bixbyite-phase Y2O3 (111) surface after fluorination (3.1 × 10¹⁴ bridging F atoms/cm²), surface Y atom (bonded to 5 O, and to S of the adsorbate; 1.4 Å below the adsorbate-free surface's top heavy atom; one of 3 alike) beside reacted EtSH (split into C2H5S (on Y) and H (on O)), surface coverage 0.52 nm⁻² | HSE06 ΔSCF on r²SCAN+rVV10 geometries (remark: its lab check passed, but had no case like this; its calibration, in a metal, may not carry over; other products may be lower; less sure for a transition metal in a compound) | binding energy E_b of the yttrium 3d5/2 level with respect to the vacuum level of the surface without adsorbates (calibrated to one measured line) 161.39 eV